{"compound": "Zn₂Ga₂Sn₂BiSb₅", "space_group": "C2", "method": "r²SCAN+SOC", "E_f [eV/atom]": -0.08}
{"compound": "In₂Al₄P₅As", "space_group": "P3m1", "method": "SevenNet-0 (machine-learned potential)", "E_f [eV/atom]": -0.47}
{"compound": "Zn₃SSeTe", "space_group": "Imm2", "method": "PET-OMat-S (machine-learned potential)", "E_f [eV/atom]": -0.63}
{"compound": "RuNi2Ag", "space_group": "R-3m", "method": "r2SCAN", "E_f [eV/atom]": 0.27}
{"compound": "ordered In₀.₈Ga₀.₂As", "space_group": "I-4", "method": "r2SCAN", "E_f [eV/atom]": -0.40}
{"compound": "Ti₂BC", "space_group": "Amm2", "method": "r2SCAN", "E_f [eV/atom]": -0.80}
{"compound": "Y-Ag compound Y₂Ag₃", "space_group": "I4/mmm", "method": "GAM", "E_f [eV/atom]": -0.11}
{"compound": "yttrium palladium antimonide YPd₆Sb", "space_group": "P4/mmm", "method": "PBEsol", "E_f [eV/atom]": -0.62}
{"compound": "cesium iridium selenide CsIrSe₂", "space_group": "R3m", "method": "PBEsol", "E_f [eV/atom]": -0.61}
{"compound": "bismuth aluminum fluoride BiAlF₆", "space_group": "R-3", "method": "r²SCAN+D4", "remark": "doubtful: it includes the strain energy of another functional's geometry", "E_f [eV/atom]": -3.22}
{"compound": "Ti-Nb-Pd-Pt compound Ti₆Nb₂Pd₃Pt", "space_group": "I4mm", "method": "PBEsol", "E_f [eV/atom]": -0.45}
{"compound": "AuAlSSe", "space_group": "I2₁2₁2₁", "method": "HSE06", "E_f [eV/atom]": -0.64}
{"compound": "cesium sodium lutetium fluoride Cs₂NaLuF₆", "space_group": "Fm-3m", "method": "PBEsol", "E_f [eV/atom]": -3.32}
{"compound": "Ti₄SnPN₂", "space_group": "P-6m2", "method": "r2SCAN", "E_f [eV/atom]": -1.37}
{"compound": "strontium silver gallium germanide SrAg₂GaGe", "space_group": "Imm2", "method": "r²SCAN-L", "remark": "doubtful: it includes the strain energy of another functional's geometry", "E_f [eV/atom]": -0.31}
{"compound": "ordered Cu₂ZnSiSe₃.₅S₀.₅", "space_group": "Pm", "method": "r²SCAN+rVV10+SOC", "remark": "doubtful: it includes the strain energy of another functional's geometry", "E_f [eV/atom]": -0.50}